DFT results

According to DFT-PBEsol, BaB₂GeO₆ in R-3 has a ΔHf of -2.5 eV per atom.
At the DFT (r2SCAN) level, IrCu₅Al in R3m shows an average volume per atom of 12 A^3/atom.
At the hybrid DFT (HSE06) level, MgBe3Ge4P8 in C2 (-2.25% biaxial strain in the (001) plane) shows an average volume per atom of 18 A^3/atom.
According to DFT (r2SCAN), cubic ferrosoferric oxide (uniaxial strain ∥ [110]: +2%) has a D(E) averaged from about 0.4 eV below to about 0.4 eV above EF of 0.407 states/eV per atom, a degree of spin polarisation around EF of -68.50 %, a maximum spin magnetic moment on a single atom of 3.829 μB, a total energy per atom referenced to zero strain of -1.271 meV atom⁻¹ and a uniaxial stress (tension positive) of 2.218 GPa. In the lab, unstrained Fe3O4 (Fd-3m) shows an ordered moment of 3.6 μB (single crystal, for Fe, 298 K, B (octahedral) site, possibly 1.2% Ti, room temperature uncertain).
According to PBEsol+DMFT, PdCo₆ in C2/m has a long-time d-shell moment in the paramagnet (maximum over sites) of 1.148 μB, a largest instantaneous d-electron local moment of 1.734 μB and a QP mass enhancement of 2.816.
According to hybrid DFT (HSE06), CaAsP2 in P-1 has a B0 of 52 GPa.
According to LDA (VWN), WNi₇ in Fm-3m (uniaxial strain ∥ [111]: +1.6%) (remark: doubtful) has a maximum spin magnetic moment on a single atom of 0.000 μB.
At the PET-OMAD-S (machine-learned potential) level, Ba₄PI₅ in Immm (remark: without LO-TO splitting) shows a top zone-centre optical mode of 184 cm-1.
At the HSE06+D3 level, C₄H₁₂I₄N₂ in P-1 (P = 3 GPa) shows a theoretical E_gap of 2.6 eV.
At the DFT-PBEsol level, Co₂NiGa₃ in P4/mmm ((001) plane strained biaxially by -1%) shows an average volume per atom of 12 A^3/atom.
According to DFT-PBEsol, ordered Cd₀.₇₅Zn₀.₂₅Te₀.₅Se₀.₅ in Cm (P1 configuration, 50% heteroatomic pairs) has a ΔHf of -0.5 eV per atom.
At the PET-OMAD-S (machine-learned potential) level, calcium thioaluminate in I422 (uniaxial strain ∥ [100]: +0.8%) shows an average volume per atom of 21 A^3/atom.
According to DFT (r2SCAN), SrMgPt₂Si₂ in P-3m1 has a theoretical E_gap of 0.0 eV.
At the PET-MAD-S 1.6 (machine-learned potential) level, BaAg₂SiSe₄ in I-42m shows a ΔHf of -0.9 eV per atom.
At the hybrid DFT (HSE06) level, Gd₂Rh₃Al in R-3m shows a B0 of 131 GPa.
According to SevenNet-0 (machine-learned potential), Sn6AlGaN2 in Amm2 (remark: doubtful: it relaxed to a cell whose proportions differ from the given one's by over 8%) has a lowest optical phonon frequency at Γ (imaginary shown as negative) of -218.6 cm-1.
According to DFT-PBEsol, NbSI₂ in C2 (at the lattice parameters of NbSBr₂) has a theoretical smallest direct gap of 0.999 eV.
At the r2SCAN+D3(BJ) level, C₃ClN in P2₁/m (P = 3 GPa) shows a theoretical smallest direct gap of 3.587 eV.
At the r2SCAN+D3(BJ) level, W2ZrS5Te in P3m1 shows a D(E) averaged from about 0.2 eV below to about 0.2 eV above EF of 0.226 states/eV per atom, a Voigt–Reuss–Hill shear modulus of 29.94 GPa, a Young's modulus (Voigt–Reuss–Hill average) of 75.27 GPa, an elastic constant C11 of 180.7 GPa, an elastic constant C12 of 62.05 GPa and an elastic constant C13 of 10.92 GPa.
At the MACE-MPA-0 (machine-learned potential) level, Ru₃CuAl₄ in P2/m shows a Voigt–Reuss–Hill shear modulus of 68.76 GPa, a Young's modulus (Voigt–Reuss–Hill average) of 179.8 GPa, a Poisson's ratio (Voigt–Reuss–Hill average) of 0.308, a polycrystalline longitudinal sound velocity of 5.878 km s⁻¹, a transverse elastic wave velocity in the polycrystal of 3.098 km s⁻¹ and a Debye temperature (elastic) of 430.4 K.
At the PBEsol+DMFT level, ZrRuCo₄ in F-43m ((001) plane strained biaxially by -2%) shows a long-time d-shell moment in the paramagnet (maximum over sites) of 0.524 μB, a largest instantaneous d-electron local moment of 1.555 μB and a QP mass enhancement of 1.718.
According to DFT-PBEsol, NpFe₂Si₂ in I4/mmm ((001) plane strained biaxially by +1.5%) has an out-of-plane strain ε⊥ for the (001) orientation of -1.257 %.
At the hybrid DFT (HSE06) level, ordered Hg₀.₃₇₅Zn₀.₆₂₅S₀.₇₅Se₀.₂₅ in P3m1 shows a theoretical E_gap of 0.8 eV.
At the DFT-PBEsol level, Pb₂Cd₂SnSe₅ in R-3m (R-3m configuration, 25% heteroatomic pairs) (remark: doubtful: the gap is so narrow that the bands may be inverted) shows a conduction-band effective mass of 0.17 mₑ.